Computed values

With DD-PBE0 on HSE06 geometries, we obtain for oxygen-site nitrogen adjacent to hafnium-site zirconium (N_O–Zr_Hf) in ferroelectric orthorhombic hafnium dioxide (charge 0, spin 1/2, on the O site with 3 Hf at a mean 2.10 Å, about C1 symmetry, nucleus: O with 1 Zr at 2.04 Å and 2 Hf at 2.13 to 2.16 Å, 2.68 Å from the atom with the most spin) (remark: the electron may be partly the host's own) an isotropic ¹⁷O hyperfine coupling a of -13.1 MHz, an axial ¹⁷O hyperfine coupling b (A∥ = a + 2b) of -7.25 MHz, a quadrupole coupling eQVzz/h of ¹⁷O of 1.70 MHz and a net spin on the atom (in its Voronoi cell) of 0.042 electrons.
Calculations on Mg on Al's site next to Zn on Al's site in alpha-Al2O3 (R-3c) (charge -1, spin 1/2, about C1 symmetry, nucleus: O with 3 Al at 1.82 to 1.92 Å and 1 Zn at 1.95 Å, 2.66 Å from the atom with the most spin) with PBEsol on HSE06 geometries (remark: HSE06, which gave the structure, may spread the hole too far) yield an isotropic ¹⁷O hyperfine coupling a of -3.85 MHz, an axial ¹⁷O hyperfine coupling b (A∥ = a + 2b) of -6.05 MHz, a quadrupole coupling eQVzz/h of ¹⁷O of 2.28 MHz and a net spin on the atom (in its Voronoi cell) of 0.035 electrons.
With DD-PBE0 on HSE06 geometries, we obtain for zirconium-site iridium (Ir_Zr) in m-zirconium oxide (charge 0, spin 1/2, about C1 symmetry, nucleus: O with 1 Ir at 1.98 Å and 2 Zr at 2.08 to 2.11 Å, 1.98 Å from the atom with the most spin) an isotropic ¹⁷O hyperfine coupling a of -2.13 MHz, an axial ¹⁷O hyperfine coupling b (A∥ = a + 2b) of -4.53 MHz, a quadrupole coupling eQVzz/h of ¹⁷O of -5.46 MHz and a net spin on the atom (in its Voronoi cell) of 0.019 electrons.